Simulation summary

- tetragonal intermetallic Ti3CuZn2 (P4mm, #99): PET-OMat-S (machine-learned potential) shear modulus (Hill average) 39.41 GPa, Young's modulus (Hill average) 104.9 GPa, elastic constant C11 136.1 GPa, elastic constant C12 69.01 GPa, elastic constant C13 99.54 GPa, elastic constant C33 127.5 GPa
- orthorhombic BiCs4AsSb4 (Fmm2, #42): PET-MAD-S 1.6 (machine-learned potential) shear modulus (Hill average) 4.55 GPa, Young's modulus (Hill average) 11.63 GPa, Poisson's ratio (Hill average) 0.279, longitudinal speed of sound in a polycrystal 1.834 km/s, transverse speed of sound in a polycrystal 1.015 km/s, elastic Debye temperature 91.98 K
- trigonal InSiCN (P3m1, #156): PET-OMAD-S (machine-learned potential) shear modulus (Hill average) 100.5 GPa, Young's modulus (Hill average) 251.7 GPa, elastic constant C11 298.8 GPa, elastic constant C12 100.1 GPa, elastic constant C13 79.00 GPa, elastic constant C33 418.8 GPa
- tetragonal lithium mercury thallium sulfide (LiHg2TlS4) (I-42m, #121): PET-MAD-S 1.6 (machine-learned potential) shear modulus (Hill average) 14.44 GPa, Young's modulus (Hill average) 39.02 GPa, elastic constant C11 51.79 GPa, elastic constant C12 38.15 GPa, elastic constant C13 39.24 GPa, elastic constant C33 57.04 GPa
- tetragonal Al5P4As (I-4m2, #119): GFN1-xTB (tight binding) shear modulus (Hill average) 36.08 GPa, Young's modulus (Hill average) 92.21 GPa, elastic constant C11 124.9 GPa, elastic constant C12 29.27 GPa, elastic constant C13 53.44 GPa, elastic constant C33 100.6 GPa
- trigonal intermetallic Ru3IrNi2 (P3m1, #156): DFT-r2SCAN shear modulus (Hill average) 131.8 GPa, Young's modulus (Hill average) 344.4 GPa, elastic constant C11 505.7 GPa, elastic constant C12 205.3 GPa, elastic constant C13 187.7 GPa, elastic constant C33 499.5 GPa
- tetragonal Ga3CuP2S2 (P-4m2, #115): PET-OMat-S (machine-learned potential) shear modulus (Hill average) 41.41 GPa, Young's modulus (Hill average) 104.7 GPa, elastic constant C11 141.7 GPa, elastic constant C12 27.57 GPa, elastic constant C13 55.13 GPa, elastic constant C33 108.3 GPa
- tetragonal magnesium arsenide (MgAs2) (I4122, #98): SevenNet-0 (machine-learned potential) shear modulus (Hill average) 9.09 GPa, Young's modulus (Hill average) 24.78 GPa, elastic constant C11 39.25 GPa, elastic constant C12 25.95 GPa, elastic constant C13 22.70 GPa, elastic constant C33 50.38 GPa
- cubic K2GeH6 (Fm-3m, #225): MACE-MPA-0 (machine-learned potential) shear modulus (Hill average) 5.69 GPa, Young's modulus (Hill average) 15.08 GPa, elastic constant C11 22.79 GPa, elastic constant C12 10.22 GPa, elastic constant C44 5.32 GPa, Poisson's ratio (Hill average) 0.326
- orthorhombic magnesium tin phosphide (MgSn2P2) (Cmc21, #36): MACE-MPA-0 (machine-learned potential) shear modulus (Hill average) 16.71 GPa, Young's modulus (Hill average) 42.56 GPa, Poisson's ratio (Hill average) 0.273, longitudinal speed of sound in a polycrystal 3.560 km/s, transverse speed of sound in a polycrystal 1.989 km/s, elastic Debye temperature 224.1 K
- Fe6In5Pb (Immm): PET-OMat-S (machine-learned potential) shear modulus (Hill average) 35.32 GPa, Young's modulus (Hill average) 92.13 GPa, highest zone-centre vibration of the computed cell 252.7 cm⁻¹, energy of mixing from FeIn and FePb in the P6/mmm structure -10.32 meV/atom, Poisson's ratio (Hill average) 0.304, longitudinal speed of sound in a polycrystal 3.876 km/s
- tetragonal barium thallium telluride (BaTl2Te4) (P4/nbm, #125): PET-OMAD-S (machine-learned potential) shear modulus (Hill average) 11.50 GPa, Young's modulus (Hill average) 28.76 GPa, elastic constant C11 35.90 GPa, elastic constant C12 10.50 GPa, elastic constant C13 10.38 GPa, elastic constant C33 38.67 GPa
- trigonal intermetallic Ru3TiAl2 (P-3m1, #164): PET-OMAD-S (machine-learned potential) shear modulus (Hill average) 93.35 GPa, Young's modulus (Hill average) 242.7 GPa, highest zone-centre vibration of the computed cell 331.8 cm⁻¹, energy of mixing from RuAl and RuTi in the Pm-3m structure -52.50 meV/atom, Poisson's ratio (Hill average) 0.300, longitudinal speed of sound in a polycrystal 6.266 km/s
- tetragonal intermetallic Ta3TiW4 (P4/mmm, #123): PET-OMAD-S (machine-learned potential) shear modulus (Hill average) 48.10 GPa, Young's modulus (Hill average) 134.4 GPa, elastic constant C11 282.4 GPa, elastic constant C12 184.1 GPa, elastic constant C13 186.8 GPa, elastic constant C33 279.6 GPa
- trigonal sodium lithium magnesium sulfide (NaLiMgS2) (P3m1, #156): PET-OMat-S (machine-learned potential) shear modulus (Hill average) 20.09 GPa, Young's modulus (Hill average) 50.87 GPa, elastic constant C11 76.33 GPa, elastic constant C12 29.63 GPa, elastic constant C13 18.46 GPa, elastic constant C33 50.64 GPa
- Ta3Ir (Pm-3n): MACE-MPA-0 (machine-learned potential) shear modulus (Hill average) 96.97 GPa, Young's modulus (Hill average) 264.8 GPa, elastic constant C11 490.0 GPa, elastic constant C12 247.2 GPa, elastic constant C44 83.41 GPa, Poisson's ratio (Hill average) 0.365